Calculated properties

According to r²SCAN, the Heusler Ru2VSi (110) surface (slab: large) has an adsorption energy E_ads of C at the r2SCAN level of 1.73 eV, an adsorption energy E_ads of O at the r2SCAN level of -1.01 eV and a difference in adsorption energies (C minus O) at the r²SCAN level of 2.74 eV.

At the r²SCAN level, a (100) slab of Ca-Ni-Zn compound CaNi4Zn9 in I4/mcm (slab: large) shows an adsorption energy E_ads of C at the r2SCAN level of 2.37 eV, an adsorption energy E_ads of O at the r2SCAN level of -0.87 eV and a difference in adsorption energies (C minus O) at the r²SCAN level of 3.24 eV.